DD-PBE0 on HSE06 geometries predicts that Mn in an interstitial position in diamond-cubic Ge (at the measured lattice, charge +1, spin 2, about C3v symmetry, nucleus: Ge with 4 Ge at 2.45 to 2.53 Å and 1 Mn at 2.46 Å, 2.46 Å from the atom with the most spin) (remark: the isotropic part lacks core polarization) has an isotropic hyperfine coupling A_iso of the ⁷³Ge nucleus of 7.53 MHz and a uniaxial part (A∥ − A_iso)/2 of the Ge-73 hyperfine tensor of 0.77 MHz.
DD-PBE0 on HSE06 geometries predicts that Au on Si's site in zinc-blende SiGe [F-43m] (an ordered alloy, charge +1, spin 1, about C1 symmetry, nucleus: Ge with 3 Si at 2.38 to 2.41 Å and 1 Au at 2.49 Å, 2.49 Å from the atom with the most spin) (remark: the ground state is unsure; the isotropic part lacks core polarization) has an isotropic hyperfine coupling A_iso of the ⁷³Ge nucleus of -12.6 MHz and a uniaxial part (A∥ − A_iso)/2 of the Ge-73 hyperfine tensor of -5.28 MHz.